Hg6Si2O7 (C2/m) | HSE06@PBE | computed widest gap in the density of states around E_F: 2.127 eV | computed ε(lowest unoccupied) − ε(highest occupied): 2.127 eV